Al$_2$La (Fd$\bar{3}$m, no. 227), Al vacancy
functional: r2SCAN + dilute-defect thermodynamics
remark: this method missed its lab check on diffusion in compounds
E$_f$^eff (300 °C, stoichiometric): 1.38 eV
effective formation energy at 300 °C with 0.2 at.% excess Al: 1.96 eV
effective formation energy at 300 °C with 0.2 at.% excess La: 0.68 eV